compound; functional; remark; result
V₂B₃(010) [Cmcm]/AlGaN₂(010) [Pmc2₁] [wurtzite (10-10)] stack; r2SCAN+rVV10 with HSE06 band edges; this method failed a lab check: a barrier's change between two metals on one substrate; "electron barrier 1.92 eV; hole barrier 2.47 eV"
Nb(110) on Zr-ended CaZrO3(010) (orthorhombic perovskite structure); r2SCAN+rVV10 with HSE06 band edges; -; electron barrier 1.56 eV